* Ag1 Au1 Cu2 Sn2 (I4mm, #107), 1 + 1 superlattice: r2SCAN density 10.16 g/cm³, mean distance to the nearest neighbour 2.697 Å, lattice constant a 4.161 Å, lattice constant c 12.64 Å, mean distance from Ag to its 9 nearest neighbours 2.799 Å, mean distance from Au to its 9 nearest neighbours 2.805 Å
* SnSb2Te4, sheet, two layers, parallel, Te over a deeper Te: rev-vdW-DF2 ionization energy 4.87 eV